Crystal & Case & Theory & Remark & Result \\
\hline
monoclinic hafnium oxide & F$_{O}$-In$_{Hf}$, charge -2, on the O site with 3 Hf at 2.04 to 2.14 Å, atom: F with 3 Hf at 2.09 to 2.51 Å and 5 O at 2.25 to 2.54 Å, part of the defect & PBEsol ΔSCF on r²SCAN geometries & such values missed their lab check, which had only other elements & F 1s binding energy minus that of fluorine substituting for oxygen in charge state +1 -2.22 eV \\
H–Si(111) (one Si–H bond per top-layer atom) & F atom (bonded to Ta; F-Ta 1.84 Å) of intact adsorbed TaF5, adsorbate coverage of 0.87 per nm² & r²SCAN ΔSCF on r²SCAN+rVV10 geometries & not checked against measurements & ΔBE F 1s vs. gaseous TaF$_5$ reference averaged over 5 F atoms bonded to Ta -1.49 eV; initial-state effect on the fluorine 1s binding-energy shift with respect to F bound to Ta in gas-phase TaF$_5$, an average over 5 such atoms 0.00 eV; CLS_FS of F 1s with respect to F bonded to Ta in gaseous TaF$_5$, a mean over 5 such atoms -1.49 eV \\